V3WAl2C2 (P3m1); r2SCAN+SOC (remark: doubtful: it includes the strain energy of another functional's geometry); formation energy: -0.48 eV per atom